DFT results

According to transition-state theory on ωB97M-V//r2SCAN+rVV10, the ligand transfer O* + SiF4 → O-SiF3* + F*, which hands F to a top Si atom (originally bonded to 4 O) on amorphous SiO2 with a free OH coverage of 1.4 per nm² (1.45 nm² cell) (remark: not checked against measurements; one patch of a glass that a learned potential made; the site is in a strained three-membered ring; the surface is metastable, as it has a lower form) has a log10 of the rate in s⁻¹ at which a free site reacts over the barrier with the gas at 1 Torr, 150 °C of -5.5, a log10 of the rate in s⁻¹ at which a free site reacts over the barrier with the gas at 1 Torr, 250 °C of -4.3, a log10 of the rate in s⁻¹ at which a free site reacts over the barrier with the gas at 1 Torr, 350 °C of -3.4, a log10 of the kinetic constant in s⁻¹ for the adsorbed molecule passing over the barrier at 150 °C of -0.1, a log10 of the kinetic constant in s⁻¹ for the adsorbed molecule passing over the barrier at 250 °C of 2.1 and a log10 of the kinetic constant in s⁻¹ for the adsorbed molecule passing over the barrier at 350 °C of 3.6.

At the DFT (r2SCAN) level, Sn migration by the vacancy mechanism in NbSi2 in P6222 (on Si's site, paired with a vacancy of Si, rich limits set by the pure elements or spontaneous vacancies, ignoring other compounds) (remark: this method missed its lab check; diffusion in real samples may be far faster) shows a diffusion activation energy at the equilibrium vacancy concentration under Nb-rich conditions of 2.23 eV and a diffusion activation energy at the equilibrium vacancy concentration under Si-rich conditions of 3.03 eV.